Calculated properties

- Pb8SeTe7 [C2/m], +1.6% uniaxial strain along [010]: GFN1-xTB (tight binding) V/N 29.6 A^3/atom
- rhombohedral Sc2CaSnO6 [R3]: DFT-PBE mass density 4.466 g/cm³, mean NN distance 2.095 Å, unit-cell parameter a 5.499 Å, unit-cell parameter c 14.68 Å, average Ca-site bond length (3 nearest neighbors) 2.285 Å
- rhombohedral GaAlAsSb [R3m], -2% uniaxial deformation along [0001]: DFT-PBEsol strain energy per atom 3.586 meV per atom, longitudinal stress in uniaxial tension (+) or compression (−) -2.193 GPa
- cubic MnGa4 [Im-3m]: DFT-PBE (remark: doubtful) electronic density of states near the Fermi level (within about 0.4 eV) 0.351 states/eV per atom
- monoclinic InGaAl2Sb4 [Cm]: DFT (LDA) V/N 29.5 A^3/atom
- tetragonal MgAl2ZrO6 [P4/mmm]: DFT-PBEsol lowest q = 0 optical phonon frequency ν_opt (minus sign if imaginary) -238.3 cm-1
- orthorhombic BaSrTa2O6 [Amm2]: DFT-PBE (remark: doubtful: it includes the strain energy of another functional's geometry) formation enthalpy -2.69 eV atom⁻¹
- rhombohedral Li2TaNbS6 [R3]: PET-OMat-S (machine-learned potential) (remark: without LO-TO splitting) highest phonon wavenumber at q = 0 (without LO–TO splitting) 441 cm-1